Within r2SCAN meta-GGA, the titanium tin silicide TiSnSi in P1̄ is found to have a formation energy of -0.44 eV per atom.

Within r2SCAN meta-GGA, the niobium vanadium telluride Nb₄VTe₄ in Cm is found to have a B0 of 54 GPa.

the neodymium sulfide NdS₂ in Pnma was studied in r2SCAN meta-GGA, where its D_calc equals 5.21 g/cc and its formation energy ΔEcp relative to the most competing phases equals 0 meV atom⁻¹. In experiments on NdS2 (phase not stated), the density is 5.32 g/cm³ (pycnometry).

Within r2SCAN+rVV10, MgGe₂Bi₂ in P3m1 is found to have a D_calc of 7.04 g/cc, a formation energy ΔEcp relative to the most competing phases of 79 meV atom⁻¹, an energy of cohesion of 3.03 eV per atom and a density of states at the Fermi energy of 0.14 per eV per atom.

Within r2SCAN meta-GGA, SrNi2C2 in C2 is found to have a magnetic moment per atom of 0.00 μ_B/atom.

Cu₂RhO₂F in R3̄m was studied in r2SCAN meta-GGA, where its magnetic moment per atom equals 0.00 μ_B/atom.

the barium cobalt nitride BaCo₄N₂ in P1̄ was studied in r2SCAN meta-GGA (remark: the magnetic order is undecided), where its magnetic moment per atom equals 1.08 μ_B/atom.

Within r2SCAN+rVV10, the thallium tin sulfide Tl₄SnS₃ in P4/ncc is found to have a magnetic moment per atom of 0.00 μ_B/atom.

Within r2SCAN meta-GGA, Li₄O(O₂) in Pm is found to have a mean atomic volume of 8.2 Å^3/atom.

Within r2SCAN+rVV10, Ti2RuO7 in P21/c (remark: the magnetic order is undecided) is found to have a highest magnetic moment on any atom of 0.19 μB, a magnetization of 0.00 T, a spin polarization ratio at the Fermi energy (absolute value) of 0.00 % and an energy by which FM order is favored over the best competing order of 0.0 meV per magnetic atom.

Within r2SCAN meta-GGA, intermetallic Mn₄FeCo₇Zn₈ in P1 is found to have a rigidity modulus of 60 GPa and a Young's modulus E of 155 GPa.

the nickel scandium oxide NiSc₃O₆ in R3 was studied in r2SCAN+U, where its theoretical band-gap energy equals 1.20 eV.